Ba-doped, O-deficient tetragonal HfO$_{2}$ (P42/nmc) with Ba on 3.12% of cation sites and compensating vacancies on 1.56% of O sites, ε$_{xx}$ = ε$_{yy}$ = -3% referred to the polar phase's (111) plane, this phase's own lowest-energy orientation, one SQS realization, Hf$_{31}$BaO$_{63}$ by PBEsol (remark: the same calculation in r2SCAN+rVV10 missed its lab check; the tetragonal cell is distorted, and is tetragonal only on average) -> average low-frequency dielectric constant at constant strain 26.9, strain-clamped static relative permittivity normal to the film, c axis at about 55° to the normal 31.5, minimum principal value of the static relative permittivity tensor at fixed strain 20.9, second-largest principal static permittivity at constant strain 27.9, largest eigenvalue of the static dielectric tensor at fixed strain 32.0
polar o-Hf$_{0.25}$Zr$_{0.75}$O$_{2}$ with 6.25% of the cations replaced by Ge, fully relaxed, single Zr$_{23}$Hf$_{7}$Ge$_{2}$O$_{64}$ SQS by PBEsol -> average low-frequency dielectric constant at constant strain 26.8, static dielectric tensor component ε$_{11}$ at fixed strain, with 1 along the long axis a 21.4, static dielectric constant along b at fixed strain 29.7, polar-axis (c) static dielectric constant, strain-clamped 29.4
gadolinium–silicon co-doped tetragonal HfO$_{2}$ (P42/nmc), on 12.5% and 6.25% of cation sites respectively, with 3.12% of O sites vacant as compensation, fully relaxed, single Hf$_{26}$Gd$_{4}$Si$_{2}$O$_{62}$ SQS by LDA (remark: the same calculation in r2SCAN+rVV10 missed its lab check; the tetragonal cell is distorted, and is tetragonal only on average) -> average low-frequency dielectric constant at constant strain 24.8, minimum principal value of the static relative permittivity tensor at fixed strain 21.2, second-largest principal static permittivity at constant strain 26.3, largest eigenvalue of the static dielectric tensor at fixed strain 26.8
Cd-doped, O-deficient tetragonal ZrO$_{2}$ (P42/nmc) with Cd on 9.38% of cation sites and compensating vacancies on 4.69% of O sites, fully relaxed, single Zr$_{29}$Cd$_{3}$O$_{61}$ SQS by LDA (remark: the same calculation in r2SCAN+rVV10 missed its lab check) -> average low-frequency dielectric constant at constant strain 33.5, minimum principal value of the static relative permittivity tensor at fixed strain 27.8, second-largest principal static permittivity at constant strain 32.8, largest eigenvalue of the static dielectric tensor at fixed strain 40.0
TiO$_{2}$ in the rutile structure with Sn occupying 1 of the Ti sites in 8 formula units, (110) film at +2% biaxial strain, space group Cm, the ideal rutile cell's axes a ≤ b, single domain at 0 K and fixed strain by PBEsol (remark: the same calculation in r2SCAN+rVV10 missed its lab check; the cell is polar, so this may be a frozen ferroelectric's response; undoped rutile TiO2 comes out much too soft) -> isotropic average of the static dielectric tensor 129, static k value in the film thickness direction 99.0, static κ along the a axis 97.2, static relative permittivity along the b axis 97.2, static dielectric constant along c 193
(111) SrTiO$_{3}$/CaZrO$_{3}$ perovskite SL, 2 and 2 cation planes in turn, stress-free, space group R3, pseudocubic axes a ≤ b ≤ c, single domain at 0 K and fixed strain by r²SCAN+rVV10 with PBEsol's Born charges and ε∞ (remark: this method missed its lab check; the cell is polar, so this may be a frozen ferroelectric's response; omits the quantum motion that keeps real SrTiO3 non-polar) -> isotropic average of the static dielectric tensor 39.0, static ε$_{r}$ normal to the layers 37.4, static κ along the a axis 38.9, static relative permittivity along the b axis 38.9, static dielectric constant along c 39.1
Sr-doped monoclinic Hf$_{0.5}$Zr$_{0.5}$O$_{2}$ (P21/c) with Sr on 6.25% of cation sites and charge-compensating vacancies on 3.12% of O sites, ε$_{xx}$ = ε$_{yy}$ = 0% referred to the polar phase's (111) plane, this phase's own lowest-energy orientation, one SQS realization, Hf$_{15}$Zr$_{15}$Sr$_{2}$O$_{62}$ by PBEsol (remark: not checked against measurements; the monoclinic phase is strongly distorted) -> average low-frequency dielectric constant at constant strain 23.4, static relative permittivity perpendicular to the film, strain fixed, long axis ~55° and twofold axis ~55° from the normal, normal in its acute angle 21.7, orientationally averaged ε$_{∞}$ 4.99, minimum principal value of the static relative permittivity tensor at fixed strain 17.8, second-largest principal static permittivity at constant strain 23.1, largest eigenvalue of the static dielectric tensor at fixed strain 29.4
Yb-doped polar orthorhombic Hf$_{0.5}$Zr$_{0.5}$O$_{2}$ (Pca2₁) with Yb on 12.5% of cation sites and charge-compensating vacancies on 3.12% of O sites, fully relaxed, single Hf$_{14}$Zr$_{14}$Yb$_{4}$O$_{62}$ SQS by r2SCAN -> average low-frequency dielectric constant at constant strain 24.6, static dielectric tensor component ε$_{11}$ at fixed strain, with 1 along the long axis a 20.5, static dielectric constant along b at fixed strain 24.6, polar-axis (c) static dielectric constant, strain-clamped 28.6